Simulation summary

With r2SCAN+U, we obtain for monoclinic MnCdO2Cl [P21/m, #11] a number of electrons in occupied 3p states per Cl atom of 5.7 and a barycentre of the filled part of the Cl 3p band referenced to the valence band edge E_v of -2.48 eV.

Calculations on tetragonal CuPd2MgH [P4/mmm, #123] with DFT-r2SCAN yield an imaginary part of the interband dielectric function at 3 eV of 7.8 and an imaginary part of the interband dielectric function at 5 eV of 4.0.

With r2SCAN+U, we obtain for rhombohedral ZrNp3Rb2O12 [R-3m, #166] an energy above the ground-state hull of 44 meV per atom and a crystal density of 5.92 g/cm3.

Calculations on tetragonal Ga4In5Ag [P4/mmm, #123] with DFT-r2SCAN yield a reflectance at 450 nm of 90 %, a reflectance at 550 nm of 90 %, a reflectance at 633 nm of 90 % and a reflectance at 650 nm of 89 %.

With DFT-r2SCAN, we obtain for rhombohedral lanthanum gallate [R-3c, #167] an electron effective mass of 0.49 m₀.

Calculations on monoclinic CdLaKO3 [P21/m, #11] with DFT-r2SCAN yield an electric field gradient (EFG) V_zz at potassium nuclei of 1.83 ×10²¹ V/m², an EFG asymmetry parameter η at the K site of 0.98, a K NQCC (absolute value) of 2.66 MHz, a highest NQR transition frequency for K of 1.53 MHz, an electric field gradient (EFG) V_zz at lanthanum nuclei of 13.8 ×10²¹ V/m² and an EFG asymmetry parameter η at the La site of 0.06.

With DFT-r2SCAN, we obtain for tetragonal CoTi4Ge [P4/mcc, #124] (remark: With all its spins parallel, the crystal lies 9.6 meV per spin above this order in r2SCAN, which is far less than in the model. So its spins don't follow the model, and none of these values can be relied on) a mean Ti spin magnetic moment including the spin polarization it induces of 0.63 μ_B.

With DFT-r2SCAN, we obtain for orthorhombic ordered ScGa2.5Al0.5 [Pbam, #55] an imaginary part of the interband dielectric function at 0.5 eV of 29, an imaginary part of the interband dielectric function at 0.75 eV of 13, an imaginary part of the interband dielectric function at 1 eV of 15, an imaginary part of the interband dielectric function at 1.25 eV of 21, an imaginary part of the interband dielectric function at 1.5 eV of 38 and an imaginary part of the interband dielectric function at 2 eV of 42.

With DFT-HSE06, we obtain for FeInO3 [R-3] a largest absolute integrated magnetization in any Fe atomic sphere of 4.03 μ_B and a largest absolute integrated magnetization in any O atomic sphere of 0.18 μ_B.

With DFT-r2SCAN, we obtain for rhombohedral Ni2Y3 [R-3, #148] an electric field gradient (EFG) V_zz at nickel nuclei of -4.04 ×10²¹ V/m², an EFG asymmetry parameter η at the Ni site of 0.70, a Ni NQCC (absolute value) of 15.8 MHz and a highest NQR transition frequency for Ni of 8.54 MHz.

With r2SCAN+rVV10, we obtain for monoclinic TmNa2SbTe4 [P2/m, #10] a hole effective mass at 9° from the a axis of 0.17 m₀, a m_h* (9° from c*) of 0.80 m₀ and a m_h* along b of 0.84 m₀.

Calculations on rhombohedral CsRuN6H18Cl4O8 [R-3, #148] with DFT-HSE06 yield a calculated band gap of 2.77 eV.

With DFT-r2SCAN, we obtain for trigonal Ga2Pt3PdLa2 [P3m1, #156] an electric field gradient (EFG) V_zz at palladium nuclei of 6.49 ×10²¹ V/m², an EFG asymmetry parameter η at the Pd site of 0.00, a Pd NQCC (absolute value) of 104 MHz and a highest NQR transition frequency for Pd of 31.1 MHz.

Calculations on ZrPdIn5 [P4/mmm] with DFT-r2SCAN yield a CIELAB lightness of 81, an a* value of -2, a colour coordinate b* of 0.00 and a CIELAB chroma C* of 2.

Calculations on hexagonal barium bromide [P-62m, #189] with r2SCAN+rVV10 yield an energy separation ΔE to the next valence band of 0.00 eV.

Calculations on tetragonal Pt4Ca2LiGe3 [P-4m2, #115] with DFT-r2SCAN yield an electronic density of states N(E_F) with SO coupling of 0.53 per eV per atom.

With DFT-r2SCAN, we obtain for tetragonal MgLa2 [I4/mmm, #139] an imaginary part of the interband dielectric function at 3 eV of 8.6 and an imaginary part of the interband dielectric function at 5 eV of 3.3.

Calculations on trigonal Ga6Ti10C [P-31m, #162] with DFT-r2SCAN yield an elastic stiffness constant C11 of 263 GPa, an elastic stiffness constant C12 of 94.3 GPa, an elastic stiffness constant C13 of 62.0 GPa, an elastic stiffness constant C33 of 226 GPa, an elastic stiffness constant C44 of 90.3 GPa and an elastic stiffness constant C15 of 14.8 GPa.

With DFT-r2SCAN, we obtain for RuSn2 [I4/mcm] a ħω_p (intraband, unscreened) of 5.53 eV, a minimum unscreened plasma energy over polarizations of 4.68 eV, a position of the lowest plasmon resonance of 16.03 eV, a total solar absorptance of an opaque surface of 45 %, a T_lum (film thickness 10 nm) of 40 % and a spectral width of the hyperbolic regime of 0.09 eV.

Calculations on monoclinic C4H12Br4Se2Te [P21/c, #14] with r2SCAN+rVV10 yield an elastic stiffness constant C11 of 14.1 GPa, an elastic stiffness constant C12 of 11.8 GPa, an elastic stiffness constant C13 of 5.4 GPa, an elastic stiffness constant C22 of 20.7 GPa, an elastic stiffness constant C23 of 8.9 GPa and an elastic stiffness constant C33 of 19.5 GPa.

Calculations on CsK2OsO4 [I-4m2] with DFT-r2SCAN yield an average partial charge on cesium by Bader partitioning of 0.84 e, an average partial charge on potassium by Bader partitioning of 0.86 e, an average partial charge on osmium by Bader partitioning of 1.83 e and an average partial charge on oxygen by Bader partitioning of -1.10 e.

Calculations on tetragonal RhNb2Ti [P4mm, #99] with DFT-r2SCAN yield a distance between the nearest titanium and rhodium atoms of 2.75 Å, a distance between the nearest niobium and rhodium atoms of 2.77 Å and a distance between the nearest titanium and niobium atoms of 2.78 Å.

With DFT-r2SCAN, we obtain for cubic Al2FeTa3C [Fd-3m, #227] an electric field gradient (EFG) V_zz at tantalum nuclei of -24.4 ×10²¹ V/m², an EFG asymmetry parameter η at the Ta site of 0.47, a Ta NQCC (absolute value) of 1871 MHz, a highest NQR transition frequency for Ta of 392 MHz, an electric field gradient (EFG) V_zz at iron nuclei of -3.54 ×10²¹ V/m² and an EFG asymmetry parameter η at the Fe site of 0.11.

Calculations on monoclinic C13H14MnNO3 [C2, #5] with r2SCAN+rVV10 yield an elastic stiffness constant C11 of 20.0 GPa, an elastic stiffness constant C12 of 9.4 GPa, an elastic stiffness constant C13 of 9.1 GPa, an elastic stiffness constant C22 of 22.8 GPa, an elastic stiffness constant C23 of 7.8 GPa and an elastic stiffness constant C33 of 22.9 GPa.

With r2SCAN+rVV10, we obtain for orthorhombic Ni2TaTeSe [Pnma, #62] an elastic stiffness constant C44 of 11.4 GPa, an elastic stiffness constant C55 of 13.2 GPa and an elastic stiffness constant C66 of 62.6 GPa.

With DFT-r2SCAN, we obtain for hexagonal Al6Zn2Ni [P-62m, #189] a spectral width of the hyperbolic regime of 0.00 eV and a mean ε2 over 800–2500 nm (interband only, no Drude term) of 45.

Calculations on orthorhombic AlEr2 [Pnma, #62] with DFT-r2SCAN yield an intraband plasma frequency of 2.61 eV, an rms Fermi velocity ⟨v_F²⟩^(1/2) of 3.10 ×10⁵ m/s, a ρλ of 23.2 ×10⁻¹⁶ Ω m², a smallest intraband plasma frequency of 2.28 eV, a largest principal plasma frequency of 2.85 eV and an electrical resistivity times electron mean free path (ρ·λ) for transport along the best axis of 20.5 ×10⁻¹⁶ Ω m².

With DFT-r2SCAN, we obtain for orthorhombic Pd2IrTa [Amm2, #38] a Fermi-level density of states of 0.33 per eV per atom.

With r2SCAN shifted to the HSE06 gap, we obtain for trigonal ZrIn2F6 [P-3m1, #164] an ordinary index n_o at 589 nm (E ⊥ c) of 2.29 and an index of refraction along c at a wavelength of 589 nm of 1.69.

With DFT-HSE06, we obtain for monoclinic CeK3F7 [Cm, #8] a calculated band gap of 5.17 eV.

Calculations on cubic Pd4LaBa [F-43m, #216] with DFT-r2SCAN yield an intraband plasma frequency of 3.56 eV, an rms Fermi velocity ⟨v_F²⟩^(1/2) of 3.80 ×10⁵ m/s and a ρλ of 16.1 ×10⁻¹⁶ Ω m².

Calculations on tetragonal Al12Zn3Ge [P4/mmm, #123] with DFT-r2SCAN yield a Fermi-level density of states of 0.35 per eV per atom.